compound & space group & theory & hole mass (harmonic mean over directions) [m_e] \\
\hline
Cd$_{4}$SeTe$_{3}$ & P3m1 & GGA-PBEsol & 0.130 \\